First-principles data

InTl3Sb2Te2Se4 (space group C2/m), (311) facet
functional: r²SCAN
surface energy: 0.2 J m⁻²

MgAg2SiSe4 (space group I-42m)
functional: perturbation theory (r²SCAN)
electronic dielectric constant supplied to AMSET: 6.3